DFT results

Cs₃PO₄ in I-42m | r2SCAN | computed smallest direct band-gap energy Eg,dir 4.09 eV
SrLa2Ga2O7 in I4/mmm | r2SCAN, of the electrons alone, at long wavelengths | refr. index 2.076 | Δn 0.020
Au₂O₃ (gold oxide) in Fdd2 | HSE06 | computed electronic band gap 2.52 eV
vacancy-ordered double perovskite Cs₂PdBr₆ in Fm-3m | r2SCAN | calculated density 4.52 g/cc | ΔE vs. competing phases -46 meV atom⁻¹ | E_coh per atom 2.68 eV/atom
KCu₃Te₂ (potassium copper telluride) in C2/m | the Wannier-Mott model (on r2SCAN's masses and permittivity) | Wannier exciton Bohr radius aX 35.5 angstrom | Wannier-Mott exciton binding energy 0.024 eV
NaTl₂ScCl₆ (sodium thallium scandium chloride) in Fm-3m | r2SCAN, averaged at 300 K | avg. mh* 2.064 m_0
CaPd₂Ge₂ (calcium palladium germanide) in I4/mmm | r2SCAN | calculated density 7.05 g/cc | ΔE vs. competing phases -26 meV atom⁻¹ | E_coh per atom 4.34 eV/atom | density of states at the Fermi level 0.50 per eV per atom
Th5SiSb3 in Cm | r2SCAN+rVV10 | computed electronic band gap 0.00 eV